PBEsol predicts that B3 aluminium antimonide (under biaxial strain of -0.75% in the (110) plane) has a softest optical mode frequency at q = 0 (negative if unstable) of 314.5 1/cm, a mean clamped-ion dielectric constant of 11.91 and a direction-averaged n(0) of 3.451. Experimentally, unstrained AlSb (F-43m) has a refractive index of 3.445 (at 1100 nm, 300 K, transmission and reflectance). Experimentally, unstrained AlSb (zincblende, F-43m) has an electronic permittivity of 10.24 (from refractive index).
HSE06+D3(BJ) predicts that WMoS3Te [P3m1, no. 156] has a softest optical mode frequency at q = 0 (negative if unstable) of 40.08 1/cm.
PBEsol predicts that PbCd3Se2Te2 [Amm2, no. 38] has a softest optical mode frequency at q = 0 (negative if unstable) of 19.37 1/cm.
PET-MAD-S 1.6 (machine-learned potential) gives HfZr2RuN4 [P-6m2, no. 187] a softest optical mode frequency at q = 0 (negative if unstable) of -285.8 1/cm.
PET-OMAD-S+D3(BJ) (machine-learned potential) gives BaAgSeF [P4/nmm, no. 129] (+1% [100] uniaxial strain) a softest optical mode frequency at q = 0 (negative if unstable) of 57.69 1/cm.
PBEsol gives Cu2ZnIn2Se5 [Cm, no. 8] a softest optical mode frequency at q = 0 (negative if unstable) of 41.38 1/cm.
PBEsol gives Fe2B [C2/m] a softest optical mode frequency at q = 0 (negative if unstable) of 227.8 1/cm.
PBEsol gives ordered In0.625Ga0.375As [R3m, no. 160] a softest optical mode frequency at q = 0 (negative if unstable) of 23.45 1/cm, a directionally averaged lattice thermal conductivity κ_L at 300 K of 12.04 W m-1 K-1, a κ_L (⊥ c, 300 K) of 12.91 W m-1 K-1, a lattice thermal conductivity κ_L along c at 300 K of 10.30 W m-1 K-1 and an isotropic average of the lattice thermal conductivity tensor at 300 K in the absence of isotopic disorder of 12.10 W m-1 K-1.
SevenNet-l3i5 (machine-learned potential) predicts that Hg6S5Se [C2/m, no. 12] has a softest optical mode frequency at q = 0 (negative if unstable) of -105.0 1/cm.
PBEsol predicts that InGaAl2N4 [Pmm2, no. 25] has a softest optical mode frequency at q = 0 (negative if unstable) of 118.9 1/cm, a mean clamped-ion dielectric constant of 5.724 and a direction-averaged n(0) of 2.393.
MACE-MPA-0+D3(BJ) (machine-learned potential) gives Ba3HfZrSnO9 [P3m1] a softest optical mode frequency at q = 0 (negative if unstable) of 88.87 1/cm.
SevenNet-0 (machine-learned potential) predicts that ordered PbS0.8Te0.2 [I-4m2, no. 119] has a softest optical mode frequency at q = 0 (negative if unstable) of -40.39 1/cm.